DFT results

compound, system, theory, remark, "G_rel of the product complex (25 °C, reference: infinitely separated reactants) [kJ mol⁻¹]"
aqueous oxidation of the Si-As bond of Si(OH)3-AsH2 (a cluster model of arsenic-doped silicon) by peracetic acid, "3 further explicit waters, etchant at 1 mol/L, multistep oxidation", r2SCAN-D4/SMD//B3LYP-D4, this method missed its lab check, -376.2